compound; symmetry; case; theory; remark; E_form [eV]
AgGaSe2O8; C2/m, no. 12; neutral Ga vacancy (V_Ga), pure-element reservoirs, 48-atom supercell; MACE-MPA-0+D3(BJ) (machine-learned potential); -; 6.7
Sr2PdNi3Sn4; P-4m2, no. 115; neutral Ni-on-Sn antisite (Ni_Sn) (site 3 of 3), pure-element reservoirs, 30-atom supercell; HSE06; doubtful: it includes the strain energy of another functional's geometry; 2.2
SnSi2Ge3; P63mc; neutral Ge vacancy (next to 4 Si), 36-atom cell, from the pure elements; BEEF-vdW; doubtful: it includes the strain energy of another functional's geometry; 2.0
Sr3HfAl2O9; P-3m1, no. 164; neutral Sr vacancy (V_Sr) (site 2 of 2), pure-element reservoirs, 45-atom supercell; BEEF-vdW; doubtful: it includes the strain energy of another functional's geometry; 8.7
PtIn5; I4/mcm, no. 140; neutral In vacancy (V_In) (9-fold site), 24-atom supercell, Pt-rich conditions; PBEsol; doubtful; 0.4
Nb6Mo5Al; C2/m, no. 12; neutral Mo vacancy (V_Mo) (site 3 of 3), pure-element reservoirs, 24-atom supercell; MS2; doubtful: it includes the strain energy of another functional's geometry; 2.9
Y5SbBi4; Immm; neutral Bi vacancy (site 1 of 2), 30-atom cell, from the pure elements; r2SCAN; -; 3.2
Zr4ZnO2; P21/m, no. 11; neutral Zr vacancy (V_Zr) (16-fold site), pure-element reservoirs, 28-atom supercell; PBEsol; -; 2.3
LiLaGe2; Pnma, no. 62; neutral Ge vacancy (V_Ge) (4-fold site), pure-element reservoirs, 32-atom supercell; r2SCAN; -; 1.8
Ir2RhAl3; P4/mmm; neutral Rh vacancy, 24-atom cell, from the pure elements; HSE06; doubtful: it includes the strain energy of another functional's geometry; 2.7
Ca2Pd3Sb4; I4/mmm, no. 139; neutral Ca vacancy (V_Ca) (12-fold site), pure-element reservoirs, 36-atom supercell; PBEsol; -; 3.3
In7P4Sb3; P1, no. 1; neutral Sb-on-P antisite (Sb_P) (site 4 of 4), pure-element reservoirs, 28-atom supercell; PET-MAD-S 1.6 (machine-learned potential); -; 0.4
InGaAl4P6; P3m1, no. 156; neutral In-on-P antisite (In_P) (site 5 of 6), pure-element reservoirs, 36-atom supercell; r2SCAN+D4; doubtful: it includes the strain energy of another functional's geometry; 4.4
AuCu7Sn8; P-3m1, no. 164; neutral Cu vacancy (V_Cu) (site 4 of 4), pure-element reservoirs, 48-atom supercell; optPBE-vdW; doubtful: it includes the strain energy of another functional's geometry; 0.2
BaPtN; P42/mmc, no. 131; neutral N vacancy (V_N), pure-element reservoirs, 24-atom supercell; r2SCAN; -; 2.2
ScTi2Co3; P4/mmm, no. 123; neutral Co-on-Ti antisite (Co_Ti), pure-element reservoirs, 24-atom supercell; LDA; doubtful: it includes the strain energy of another functional's geometry; 2.1